Simulation summary

Within GGA-PBEsol, Ra<sub>2</sub>ZnF<sub>6</sub> (P-3m1) is found to have an enthalpy of formation of -3.30 eV atom⁻¹.